formula & symmetry & case & functional & remark & result \\
\hline
MgCdZn$_{2}$S$_{4}$ & P$\bar{4}$2m, no. 111 & biaxially strained by -1% in the (001) plane & r²SCAN & without LO-TO splitting & highest-frequency Γ mode without LO–TO splitting 363 1/cm \\
MgHg$_{3}$S$_{2}$Te$_{2}$ & Amm2, no. 38 & - & LAK & - & calculated lowest direct bandgap 0.182 eV \\
MgY$_{3}$C & Pm$\bar{3}$m, no. 221 & fixed MgY$_{3}$O cell & MACE-MPA-0 (machine-learned potential) & - & lowest ω$_{opt}$(Γ) (< 0 if imaginary) 99.28 1/cm \\
Cd$_{2}$Hg$_{2}$ZnS$_{5}$ & Imm2, no. 44 & - & MS-PBEl & doubtful: the cell isn't fully relaxed & formation energy from the elements -0.40 eV atom⁻¹ \\
ordered SnS$_{0.25}$Se$_{1.75}$ & P3m1, no. 156 & - & rVV10 & - & calculated VBM–CBM gap 0.23 eV \\
HRhTe$_{2}$ & Pmn2$_{1}$, no. 31 & - & rVV10 & - & formation energy from the elements -0.09 eV atom⁻¹ \\
LaYSeS & R3m, no. 160 & - & vdW-DF3-opt2 & - & density of states within about 0.2 eV of the Fermi energy 0.444 states/eV per atom; mean magnitude of the group velocity on the Fermi surface 4.971 10⁵ m/s \\
MgPb$_{2}$SnSe$_{4}$ & C2/m, no. 12 & 1 GPa & HSE06 & - & unit-cell parameter a 13.97 Å; unit cell dimension b 4.183 Å; length of lattice vector c 7.290 Å; density 6.917 g/cm^3; average distance from each atom to its closest neighbor 2.860 Å; shortest Pb–neighbor distance in the first coordination shell 2.956 Å \\
PbZn4Te2Se3 & Cm & - & PBEsol & - & lowest ω$_{opt}$(Γ) (< 0 if imaginary) 32.03 1/cm; ε$_{∞}$ (isotropic average) 9.052; directionally averaged long-wavelength refractive index 3.009 \\
CsRbLi$_{4}$Sb$_{2}$ & Pmm2, no. 25 & - & sX-LDA & - & calculated VBM–CBM gap 0.91 eV \\
Ti$_{4}$W$_{5}$ & P$\bar{3}$m1, no. 164 & - & HSE06 & - & lowest ω$_{opt}$(Γ) (< 0 if imaginary) 75.62 1/cm \\
MgCN$_{2}$ & R$\bar{3}$m, no. 166 & +0.5% [0001] uniaxial strain & PBEsol & - & calculated lowest direct bandgap 4.520 eV \\